DFT results

* chalcopyrite CuInSe2 in I-42d: LDA (remark: doubtful: it includes the strain energy of another functional's geometry) heat of formation -0.40 eV/atom; vs measured: formation enthalpy = -200 kJ/mol, or -0.52 eV/atom